DFT results

r²SCAN predicts that Sb hopping between interstitial positions in cubic BN (path: the lowest for long-range travel, charge -1) (remark: a rival form or path lies close; not checked against measurements) has a pressure derivative of the migration barrier, dE_m/dP of 5.7 Å³, a biaxial strain sensitivity of the activation energy for migration, (001) plane, tension positive, signed minimum over orientations of -443 meV/%, a maximum ∂E$_{m}$/∂ε$_{biax}$ over orientations, (001) plane, tensile strain positive of 8 meV/%, a smallest signed change in migration barrier per unit tensile strain over all orientations, uniaxial stress along [110] of -257 meV/% and a largest (most positive) strain coefficient of the migration energy among orientations, under uniaxial tension along [110] of 105 meV/%.
r2SCAN+rVV10 gives Be-substituted polar orthorhombic HfO$_{2}$ with Be on 3.12% of cation sites and 1.56% of the O sites vacant to compensate it (in-plane lattice fixed to the polar phase's (111) plane at -2% biaxial strain, most stable orientation of this phase, one Hf$_{31}$BeO$_{63}$ special quasirandom structure) a crystal volume per cation-sublattice site of 32.29 Å³ and a σ$_{∥}$ (mean in-plane stress, tensile positive) of -8.8 GPa.
r2SCAN on r2SCAN+rVV10 geometries predicts that a C atom (bonded to 2 H, N and C; one of 4 alike) of intact adsorbed Hf(NEtMe)4 on pristine Cu(111) (adsorbed at a surface density of 0.67 × 10¹⁴ per cm²) has a Bader charge on C in the ground state of 0.37 e, a final-state partial charge on C from Bader analysis, including the charge of the core hole of -0.74 e, an increase in the adsorbate's Bader electron population with the core hole (an overestimate of the charge transfer) of 0.43 and a range (max − min) of C 1s shifts over like atoms in the initial-state approximation of 0.36 eV.
ωB97M-V//ωB97X-D3(BJ) predicts that gaseous Ir(vtms)(CO) (name: carbonyl(vinyltrimethylsilane)iridium) (remark: not checked against measurements) has an IE_ad (rearranged cation structure) of 6.74 eV.
HSE06-D3(BJ) on r2SCAN+rVV10 geometries predicts that a CdI$_{2}$-type CaBr$_{2}$ bilayer with antiparallel AbC AcB stacking (site order: bottom to top, uppercase = anion) (remark: not checked against measurements) has a potential step ΔV (upper minus lower vacuum) of -37.5 mV.
ωB97M-V/C-PCM//B3LYP-D4 predicts that Ge–O bond cleavage in Ge(OH)$_{3}$-OGe(OH)$_{3}$ (a cluster model of GeO$_{2}$) by HF$_{2}$⁻ in aqueous solution (4 additional explicit H₂O, etchant at 1 mol L⁻¹, associative reaction path) (remark: this method missed its lab check) has a Gibbs free energy of activation ΔG‡ at 25 °C for the greatest climb from the reactants or any previously reached minimum of 19.3 kJ mol⁻¹ and a log₁₀(k$_{TST}$/s⁻¹) per bond (25 °C, [etchant] = 1 M) of 9.4.
r2SCAN on HSE06 geometries gives the complex formed by Al-site B and Al-site Si in wurtzite AlN (P6$_{3}$mc) (charge 0, spin 1/2, about C1 symmetry, nucleus: B with 3 N at 1.59 Å and 1 Al at 2.46 Å, part of the defect and with the most spin) a C$_{Q}$(¹¹B) of 0.05 MHz and an integrated spin magnetization in the atom's Voronoi volume of 0.479 electrons.
HSE06 gives an adatom of Au on free-standing monolayer TiS3 (remark: such sites, shapes and spins missed their lab check) a total spin magnetisation (q = +1) of 0.0 μ_B, a minimum Au–S distance for defect charge +1 of 2.30 Å, an Au height above the top atomic layer in charge state +1 of 0.63 Å, a Bader charge of Au for the defect in charge state +1 of 0.14 e, a total spin magnetisation (q = 0) of 1 μ_B and a minimum Au–S distance for defect charge 0 of 2.30 Å.